First-principles data

r²SCAN+rVV10 run on β-Si3N4(0001) with a NH2 coverage of 6.0 nm⁻² and a NH coverage of 6.0 nm⁻², etch step (*N)2(*NH)SiF + HF(g) + H2O(g) → (*N)(*NH)SiF2 + *NH + H2O(g) (HF breaking the Si-N back bond (to *N), with H2O as the proton's relay), lateral cell area of 1.50 nm² (remark: this method missed its lab check on barriers; a barrierless path may exist; a higher saddle may lie on the way; the saddle covers only a later part of the step; the saddle covers only part of the step) finished: reverse barrier height referenced to the adsorbed products = 0.34 eV
HSE06-D3(BJ)//r²SCAN+rVV10 run on fluorinated monoclinic HfO2(-111), with 18.3 F per nm², etch step HCl(g) → Cl (on 1 Hf) + H (on 1 O), with the surface's Hf-F and Hf-F formed, and O-Hf and Hf-F parted (HCl splitting its H-Cl bond, starting over Hf and O), 1.31 nm² cell (remark: not checked against measurements; a higher saddle may lie on the way; the saddle covers only a later part of the step; the saddle covers only part of the step; the surface is metastable, as it has a lower form) finished: reverse barrier = 0.09 eV
r²SCAN+rVV10 run on H-terminated Si0.5Ge0.5(100)-(2×1) with one H per dimer atom, etch step (*Ge)SiH3 + *Ge-H → *Ge + *Ge + SiH4(g) (SiH4 leaving, with a neighbour's H; once the site has reacted with 2 H2), Si site with initial Si-H bond lengths of 1.48, 1.48 and 1.49 Å and Si-Ge of 2.39 Å, cleavage of the 2.39 Å bond, 1.22 nm² surface cell (remark: this method missed its lab check on barriers; may include the relief of strain in an etched pit; one random arrangement of the alloy) finished: reverse activation barrier with respect to the adsorbed final state = 0.69 eV
rev-vdW-DF2//r²SCAN+rVV10 run on Si(110) with a single hydrogen atom chemisorbed on each first-layer silicon atom, etch step (*Si)(*SiH)Si(OH)2 + H2O(g) + NH3(g) → (*Si)Si(OH)3 + *SiH2 + NH3(g) (H2O breaking the Si-Si chain bond, with NH3 as the proton's relay; once the site has reacted with 1 H2O), periodic slab with a lateral area of 1.25 nm² (remark: r2SCAN+rVV10 missed its lab check on barriers; a higher saddle may lie on the way; other bonds change too; the saddle covers only a later part of the step; the saddle covers only part of the step) finished: reverse barrier height (from an intermediate state) = 1.41 eV
HSE06-D3(BJ)//r²SCAN+rVV10 with a ωB97M-V cluster correction run on α-cristobalite SiO2(101) surface with 4.9 single silanols/nm², etch step (*O)TiF3 + H2O(g) → *OH + TiF3(OH)(g) (H2O breaking the last Ti-O back bond; once the site has reacted with 2 HF; Ti in place of the reacting Si atom; the site also has a dative bond to *OH), periodic slab with a lateral area of 1.63 nm² (remark: r2SCAN+rVV10 missed its lab check on barriers; a higher saddle may lie on the way; the saddle covers only a later part of the step; the saddle covers only part of the step) finished: reverse barrier height (from an intermediate state) = 0.94 eV
ωB97M-V//r²SCAN+rVV10 run on hydroxyl-terminated hexagonal La2O3(0001) with a surface OH density of 10.0 nm⁻², reaction O-H* + TaCl5 → O-TaCl4* + HCl (first ligand exchange), 1.20 nm² slab cell (remark: r2SCAN+rVV10 missed its lab check on barriers; a higher saddle may lie on the way; the saddle covers only a later part of the step; the saddle covers only part of the step; the saddle may be that of another motion) finished: Eb,rev referenced to the adsorbed products = 0.03 eV
RPBE//r²SCAN+rVV10 run on otherwise clean AlN(10-10) surface, reaction NH2* + H* → NH* + H2(g) (elimination from an adsorbed fragment; the group's H leaves with the other site's H) at two bonded surface atoms (Al-NH2 and N-H), 1.23 nm² slab cell (remark: not checked against measurements; a structure isn't fully relaxed; other bonds change too; the path's product lies well above the lowest; the surface rearranged as it relaxed) finished: Eb,rev referenced to the adsorbed products = 0.85 eV
r²SCAN+rVV10 run on diamond(111) surface, 1 ML F (one per top C atom), etch step (*C)3CF + F(g) → (*C)2CF2 + *C• (F• breaking the C-C back bond), lateral cell area of 0.88 nm² (remark: this method missed its lab check on barriers; its electronic state is in doubt; semilocal DFT tends to lower or remove radicals' barriers) finished: reverse barrier = 0.98 eV
HSE06 run on V_O near the Al2O3/4H-SiC(0001) interface, 3.4 Å into the amorphous Al2O3 from interface 1, the Si face, (0001), of 4H-SiC against Al2O3, total charge +1, reaction: H in the O vacancy → the vacancy + H on a nearby anion (remark: one path at one site in one model; may include a change elsewhere in the stack; more than one step, with one saddle converged; the products have a lower arrangement; not checked against measurements) finished: reverse barrier = 1.37 eV
HISS run on O vacancy near the monoclinic-HfO2(001)/amorphous-SiO2 interface, 0.5 Å into the monoclinic HfO2 from interface 2, total charge 0, reaction: the O vacancy + H2 → 2 H on its cations (remark: one path at one site in one model; not checked against measurements) finished: reverse barrier = 2.59 eV
HSE06-D3(BJ)//r²SCAN+rVV10 run on adsorbate-free, SrO-terminated (001) slab of tetragonal SrTiO3, etch step SF4(g) → F (on 2 Sr) + F (on 3 Sr and 1 Ti) + SF2 (on 2 O and 2 Sr), with the surface's Ti-O, Sr-O and Sr-O parted (SF4 breaking its S-F bond), lateral cell area of 1.21 nm² (remark: not checked against measurements; the path starts from an adduct; the saddle covers only a later part of the step; the saddle covers only part of the step) finished: reverse barrier = 2.11 eV
HISS run on an O vacancy near the interface of SiO2 on Si(001) (model 3), 2.0 Å into the amorphous SiO2 from interface 1, total charge +1, reaction: among the atoms of Si-H-Si, a step that breaks Si-H and forms Si-Si and O-H (remark: one path at one site in one model; a more direct path may be much lower; the products have a lower arrangement; not checked against measurements) finished: reverse barrier = 1.91 eV
HISS run on regular Si-O bonding site near the all-amorphous interface of Al2O3 on SiO2, 0.4 Å into the amorphous Al2O3 from interface 1, total charge 0, reaction: Si-O + HF → Si-F + H-O (remark: one path at one site in one model; an end point may not be fully relaxed; not checked against measurements) finished: reverse barrier = 0.84 eV
HISS run on silicon dangling bond with one oxygen and two silicon neighbors close to the interface of a HfO2/SiO2 bilayer on Si(001) (model 2), 0.5 Å into the Si from interface 1, the upper (001) face of Si against SiO2, total charge 0, reaction: Si• + NH3 → Si-NH2 + H (remark: one path at one site in one model; the bonds that change differ from those named; the released atom ends up bonded, not free; not checked against measurements) finished: reverse barrier = 1.71 eV
HSE06-D3(BJ)//r²SCAN+rVV10 run on α-Al2O3(0001) after chlorination, bearing 5.1 terminal Cl and 5.1 bridging OH per nm², reaction O-H* + ZrCp(NMe2)3 → O-Zr(C5H5)(NMe2)2* + HNMe2 (first ligand exchange), 1.37 nm² slab cell (remark: r2SCAN+rVV10 missed its lab check on barriers; a higher saddle may lie on the way; a lower path may exist; the saddle covers only a later part of the step; the saddle covers only part of the step) finished: Eb,rev from an intermediate state = 2.88 eV
RPBE run on Si3≡Si• dangling bond near the Al2O3/Si(001) interface, 0.5 Å into the Si from interface 2, the lower (001) face of Si against Al2O3, total charge 0, reaction: among the atoms of Si-Cl + H2O, a step that breaks Si-Cl, Al-O and O-H and forms Si-O, Al-Cl and O-H (remark: one path at one site in one model; a more direct path may be much lower; the products have a lower arrangement; not checked against measurements) finished: reverse barrier = 0.89 eV
r²SCAN+rVV10 run on Ru(10-10) with a terrace Cl density of 1.1 per nm², etch step *RuCl3 + *Cl → RuCl4(g) (the Ru is an adatom, and takes Cl from the terrace), lateral cell area of 0.92 nm² (remark: not checked against measurements; its electronic state is in doubt; r2SCAN+rVV10's magnetism here may be an artefact) finished: reverse barrier height referenced to the adsorbed products = 0.06 eV
rev-vdW-DF2//r²SCAN+rVV10 run on clean (10-10) face of ZnO in the wurtzite structure, etch step SF4(g) → F (on 2 Zn) + SF3 (on 1 O) (SF4 breaking its S-F bond), periodic slab with a lateral area of 1.34 nm² (remark: not checked against measurements; a barrierless path may exist; the path starts from an adduct; the saddle covers only a later part of the step; the saddle covers only part of the step) finished: reverse barrier = 0.01 eV
LC-ωPBE run on gallium dangling bond back-bonded to three nitrogen atoms near the interface of Al2SiO5 with the (0001) surface of GaN, 0.9 Å into the GaN from interface 1, the Ga face, (0001), of GaN against Al2SiO5, total charge 0, reaction: among the atoms of Ga• + H2, a step that breaks H-H and forms Ga-H (remark: one path at one site in one model; a more direct path may be much lower; the end was held apart, and is no minimum; not checked against measurements) finished: reverse barrier = 0.17 eV
rev-vdW-DF2//r²SCAN+rVV10 run on clean (110) surface of InP, reaction Ti(NMe2)4 → Ti(NMe2)3* + NMe2* (dissociative adsorption), 1.47 nm² slab cell (remark: r2SCAN+rVV10 missed its lab check on barriers; a higher saddle may lie on the way; the saddle covers only a later part of the step; the saddle covers only part of the step; the saddle may be that of another motion) finished: reverse barrier = 0.09 eV
HSE06 run on near-interfacial As-centered dangling bond (back-bond atoms: 2 Ga) in Al2O3-covered, As-terminated GaAs(001), 0.7 Å into the GaAs from interface 1, the upper As-terminated (001) face of GaAs against Al2O3, total charge +1, reaction: As-H → bare As + H in a nearby bond (remark: one path at one site in one model; a route with other bond changes is lower; the bonds that change differ from those named; not checked against measurements) finished: reverse barrier = 0.68 eV
rev-vdW-DF2//r²SCAN+rVV10 run on GaN(0001), with OH on three in four of the top Ga atoms and H2O on the rest, etch step *Ga + *OH + HF(g) + NH3(g) → *Ga-F + H2O(g) + NH3(g) (HF turning OH into H2O, with NH3 as the proton's relay), 1.05 nm² cell (remark: not checked against measurements; a barrierless path may exist; a higher saddle may lie on the way; the polar slab has an unscreened field; the saddle covers only a later part of the step; the saddle covers only part of the step; the saddle may be that of another motion; the surface is metastable, as it has a lower form) finished: reverse barrier height referenced to an intermediate = 0.39 eV
HISS run on a C dangling bond (backed by three Si) near the interface of SiO2 on the polar faces of 4H-SiC (model 3), 0.7 Å into the 4H-SiC from interface 2, the C face, (000-1), of 4H-SiC against SiO2, total charge +1, reaction: C-H → bare C + H in a nearby bond (remark: one path at one site in one model; the bonds that change differ from those named; the products have a lower arrangement; the same calculation in HSE06 missed its lab check) finished: reverse barrier = 0.93 eV, energy difference between final and initial states, E_f − Ei = 2.19 eV
r²SCAN run on an O vacancy near the interface of SiO2 on Si0.75Ge0.25(001) strained to Si, 5.7 Å into the amorphous SiO2 from interface 1, total charge 0, reaction: Si-Si + HF → Si-F + H-Si (remark: one path at one site in one model; not checked against measurements) finished: reverse barrier = 3.76 eV